Simulation summary

Calculations on CH3OH* dissociation to CH3O* and H* on the Ru(0001) surface at a Cp precoverage of 1.3 nm⁻² (supercell area of 1.59 nm²) with harmonic transition-state theory on RPBE//rev-vdW-DF2 (remark: any barrier to entering the layer is left out) yield a log10(s_r) at 300 °C, with s_r the reactive sticking coefficient without blocking by the layer of -8.2.